{"compound": "InGaZnO4 (amorphous)", "system": "In atom (neighbours O at 2.10, 2.11, 2.12, 2.19 and 2.43 Å; nearest metal Ga at 3.33 Å; 2.53 Å from the defect) at an O vacancy (charge +1; the missing O was bonded to 3 In and 1 Ga; nearest metals In at 2.1 Å, In at 2.3 Å, Ga at 2.3 Å, In at 2.5 Å and Ga at 3.4 Å)", "method": "DFT-r2SCAN", "remark": "not checked against measurements; a learned potential made the glass; it may ionize in a larger cell; this method's Ga and In couplings were 30 to 70% too small in two measured radicals; the isotropic part lacks core polarization; this form is never the stable one in HSE06", "isotropic ¹¹⁵In hyperfine coupling [MHz]": 724, "principal ¹¹⁵In hyperfine value (smallest in size) [MHz]": 722, "principal ¹¹⁵In hyperfine value (middle in size) [MHz]": 722, "principal ¹¹⁵In hyperfine value (largest in size) [MHz]": 727}